Computed values

Calculations on silver gold selenide (AgAuSe) [C2/m, #12] with r²SCAN yield a shear modulus of 9 GPa and a Young's modulus of 26 GPa.
Calculations on Nd₃Ge₂Si₄N₁₁ [P4bm, #100] with r²SCAN yield a shear modulus of 95 GPa and a Young's modulus of 235 GPa.
With r²SCAN, we obtain for Pd5In2Ge [Pbam] a shear modulus of 41 GPa and a Young's modulus of 111 GPa.
Calculations on Th₄Ge₃Bi [R3̄m, #166] with r2SCAN+rVV10 yield a shear modulus of 49 GPa and a Young's modulus of 125 GPa.